Computed values

crystal & functional & shortest bond from adsorbate Mo to surface Mo [Å] & shortest C-Mo distance (adsorbate C, surface Mo) [Å] & shortest O-Mo distance (adsorbate O, surface Mo) [Å] & longest molybdenum-carbon bond length in the adsorbate [Å] & longest carbon-oxygen bond length in the adsorbate [Å] \\
\hline
Mo(CO)₆* on Mo(111) & rev-vdW-DF2 & 2.83 & 2.01 & 2.04 & 2.30 & 1.38 \\